Computed values

isolated system of one neutral tantalum atom and one neutral gold atom, classical trajectories on the repulsive branch of the lowest potential curve found, at the stated c.m. energy by scalar-relativistic ωB97M-V (remark: not checked against measurements) → diffusion cross section at 100 eV 5.43 Å², diffusion cross section at 300 eV 3.65 Å², diffusion cross section at 1000 eV 2.20 Å², diffusion cross section at 3000 eV 1.30 Å²
isolated system of one neutral phosphorus atom and one neutral rhenium atom, classical trajectories on the repulsive branch of the lowest potential curve found, at the stated c.m. energy by scalar-relativistic LDA (remark: not checked against measurements) → diffusion cross section at 100 eV 3.90 Å², diffusion cross section at 300 eV 2.45 Å², diffusion cross section at 1000 eV 1.30 Å², diffusion cross section at 3000 eV 0.665 Å²
isolated system of one neutral gallium atom and one neutral molybdenum atom, classical trajectories on the repulsive branch of the lowest potential curve found, at the stated c.m. energy by scalar-relativistic PBE0 (remark: not checked against measurements) → diffusion cross section at 100 eV 4.27 Å², diffusion cross section at 300 eV 2.64 Å², diffusion cross section at 1000 eV 1.43 Å², diffusion cross section at 3000 eV 0.777 Å²
an isolated pair of neutral N and Sb atoms, lowest electronic state found, classical scattering by the repulsive part of the potential, by centre-of-mass energy by scalar-relativistic ωB97M-V (remark: not checked against measurements) → diffusion cross section at 100 eV 3.05 Å², diffusion cross section at 300 eV 1.75 Å², diffusion cross section at 1000 eV 0.846 Å², diffusion cross section at 3000 eV 0.375 Å²
an isolated pair of neutral P and Rb atoms, lowest electronic state found, classical scattering by the repulsive part of the potential, by centre-of-mass energy by scalar-relativistic PBE0 (remark: not checked against measurements) → diffusion cross section at 100 eV 4.00 Å², diffusion cross section at 300 eV 2.31 Å², diffusion cross section at 1000 eV 1.09 Å², diffusion cross section at 3000 eV 0.512 Å²
isolated system of one neutral krypton atom and one neutral tellurium atom, classical trajectories on the repulsive branch of the lowest potential curve found, at the stated c.m. energy by scalar-relativistic ωB97M-V (remark: not checked against measurements) → diffusion cross section at 100 eV 5.47 Å², diffusion cross section at 300 eV 3.35 Å², diffusion cross section at 1000 eV 1.83 Å², diffusion cross section at 3000 eV 0.954 Å²
isolated system of one neutral gallium atom and one neutral bismuth atom, classical trajectories on the repulsive branch of the lowest potential curve found, at the stated c.m. energy by scalar-relativistic MP2 (remark: not checked against measurements) → diffusion cross section at 100 eV 4.83 Å², diffusion cross section at 300 eV 3.17 Å²
an isolated pair of neutral Na and Se atoms, lowest electronic state found, classical scattering by the repulsive part of the potential, by centre-of-mass energy by scalar-relativistic ωB97M-V (remark: not checked against measurements) → diffusion cross section at 100 eV 2.97 Å², diffusion cross section at 300 eV 1.75 Å², diffusion cross section at 1000 eV 0.859 Å², diffusion cross section at 3000 eV 0.390 Å²
an isolated pair of neutral W and Ir atoms, lowest electronic state found, classical scattering by the repulsive part of the potential, by centre-of-mass energy by scalar-relativistic LDA (remark: not checked against measurements) → diffusion cross section at 100 eV 5.04 Å², diffusion cross section at 300 eV 3.52 Å², diffusion cross section at 1000 eV 2.16 Å², diffusion cross section at 3000 eV 1.28 Å²
an isolated pair of neutral O and Co atoms, lowest electronic state found, classical scattering by the repulsive part of the potential, by centre-of-mass energy by scalar-relativistic MP2 (remark: not checked against measurements) → diffusion cross section at 100 eV 1.96 Å², diffusion cross section at 300 eV 1.15 Å², diffusion cross section at 1000 eV 0.588 Å², diffusion cross section at 3000 eV 0.258 Å²
isolated system of one neutral strontium atom and one neutral bismuth atom, classical trajectories on the repulsive branch of the lowest potential curve found, at the stated c.m. energy by scalar-relativistic ωB97M-V (remark: not checked against measurements) → diffusion cross section at 100 eV 5.98 Å², diffusion cross section at 300 eV 3.71 Å², diffusion cross section at 1000 eV 2.07 Å², diffusion cross section at 3000 eV 1.13 Å²
isolated system of one neutral beryllium atom and one neutral potassium atom, classical trajectories on the repulsive branch of the lowest potential curve found, at the stated c.m. energy by scalar-relativistic PBE0 (remark: not checked against measurements) → diffusion cross section at 100 eV 2.00 Å², diffusion cross section at 300 eV 0.918 Å², diffusion cross section at 1000 eV 0.348 Å², diffusion cross section at 3000 eV 0.123 Å²
isolated system of one neutral phosphorus atom and one neutral platinum atom, classical trajectories on the repulsive branch of the lowest potential curve found, at the stated c.m. energy by scalar-relativistic PBE0 (remark: not checked against measurements) → diffusion cross section at 100 eV 3.93 Å², diffusion cross section at 300 eV 2.52 Å², diffusion cross section at 1000 eV 1.35 Å², diffusion cross section at 3000 eV 0.688 Å²
an isolated pair of neutral Sr and Pb atoms, lowest electronic state found, classical scattering by the repulsive part of the potential, by centre-of-mass energy by scalar-relativistic Hartree-Fock (remark: not checked against measurements) → diffusion cross section at 100 eV 5.93 Å², diffusion cross section at 300 eV 3.65 Å², diffusion cross section at 1000 eV 2.05 Å², diffusion cross section at 3000 eV 1.12 Å²
an isolated pair of neutral Br and Ag atoms, lowest electronic state found, classical scattering by the repulsive part of the potential, by centre-of-mass energy by scalar-relativistic LDA (remark: not checked against measurements) → diffusion cross section at 100 eV 4.52 Å², diffusion cross section at 300 eV 2.96 Å², diffusion cross section at 1000 eV 1.67 Å², diffusion cross section at 3000 eV 0.873 Å²
isolated system of one neutral chlorine atom and one neutral gold atom, classical trajectories on the repulsive branch of the lowest potential curve found, at the stated c.m. energy by scalar-relativistic MP2 (remark: not checked against measurements) → diffusion cross section at 100 eV 4.13 Å², diffusion cross section at 300 eV 2.64 Å²